Calculated properties

Task: estimate the r2SCAN with semicore states result for amorphous InGaZnO4 (cooled at 270 K/ps) (defect-free) (remark: such values missed their lab check, which had only other elements; a learned potential made the glass).
Answer: average absolute indium-115 quadrupole coupling constant C_Q (mean of 8 quenched samples) 231 MHz, site-averaged absolute QCC (C_Q) of In-115, minimum among 8 quenched structures 216 MHz, site-averaged absolute QCC (C_Q) of In-115, maximum among 8 quenched structures 247 MHz and scatter (1σ) of the mean size of the quadrupole coupling C_Q of ¹¹⁵In (over 8 quenched samples) 12 MHz